First-principles data

Crystal & Space group & Case & Functional & Remark & Result \\
\hline
Pb5 S5 Se2 Sn2 & R3m, No. 160 & (10$\bar{1}$0)-plane biaxial strain: +3%, cell clamped out of plane & PBE & - & average nearest-neighbour interatomic distance 2.924 Å; minimum first-shell coordination distance d$_{min}$ of S 2.907 Å; maximum first-shell S–neighbour separation r$_{max}$ 3.268 Å \\
MnP-type PtGe & Pnma, No. 62 & (001)-plane biaxial strain: -3.6%, cell clamped out of plane & PBEsol & - & average nearest-neighbour interatomic distance 2.451 Å; minimum first-shell coordination distance d$_{min}$ of Ge 2.451 Å; maximum first-shell Ge–neighbour separation r$_{max}$ 2.596 Å \\
Se2 Ta1 & - & 2D sheet, uniaxially strained by +1.5% along a shortest lattice vector & PBE & - & average nearest-neighbour interatomic distance 2.609 Å; vertical height h between the lowest and highest atoms 3.344 Å; minimum first-shell coordination distance d$_{min}$ of Se 2.609 Å; maximum first-shell Se–neighbour separation r$_{max}$ 2.623 Å; in-plane transverse strain -0.527 % \\
N3 Nb1 Ta1 Zr1 & C2/c, No. 15 & - & PBE & doubtful: the cells may differ in a second way, such as a distortion that only some of them made, so their differences needn't come from the stated change & average nearest-neighbour interatomic distance 2.195 Å \\
In2GaSe4 & P3m1 & on the lattice of In2GaS4 & PBE+D3(BJ) & - & average nearest-neighbour interatomic distance 2.512 Å; d$_{avg}$ (Se site to first-shell neighbours) 2.565 Å \\
TiMo & Cmmm & -2.4% uniaxial strain along [010], other dimensions held & PBE & - & average nearest-neighbour interatomic distance 2.674 Å; minimum first-shell coordination distance d$_{min}$ of Mo 2.674 Å; maximum first-shell Mo–neighbour separation r$_{max}$ 3.175 Å \\
Nb1 O8 Ti1 V2 & Cmm2, No. 35 & +1.5% shear, axes [001] and [100] & PBE & - & average nearest-neighbour interatomic distance 1.920 Å; minimum first-shell coordination distance d$_{min}$ of Ti 1.924 Å; maximum first-shell Ti–neighbour separation r$_{max}$ 2.063 Å \\
Al1 Ru1 & Pm$\bar{3}$m, No. 221 & fixed ZrRu cell & PBE & - & average nearest-neighbour interatomic distance 2.832 Å; mean distance between the aluminum site and the 8 closest atoms 2.832 Å \\
Mn2 Ni1 Si1 & F$\bar{4}$3m, No. 216 & fixed Mn$_2$RuSi cell & PBEsol & - & average nearest-neighbour interatomic distance 2.481 Å; mean distance between the nickel site and the 8 closest atoms 2.481 Å \\
C4 Cs4 Cu1 Rh1 & P$\bar{3}$m1, No. 164 & (11$\bar{2}$0)-plane biaxial strain: +4.5%, cell clamped out of plane & PBEsol & - & average nearest-neighbour interatomic distance 2.257 Å; minimum first-shell coordination distance d$_{min}$ of C 1.297 Å; maximum first-shell C–neighbour separation r$_{max}$ 1.297 Å \\
SrLaFeTiO6 & F-43m & +1.5% uniaxial strain along [111], other dimensions held & PBEsol & - & average nearest-neighbour interatomic distance 2.061 Å; minimum first-shell coordination distance d$_{min}$ of Sr 2.701 Å; maximum first-shell Sr–neighbour separation r$_{max}$ 2.731 Å \\
La1 O4 Ta1 & P$\bar{4}$m2, No. 115 & fixed YTaO$_4$ cell & PBE & - & average nearest-neighbour interatomic distance 2.151 Å; mean distance between the lanthanum site and the 4 closest atoms 2.284 Å \\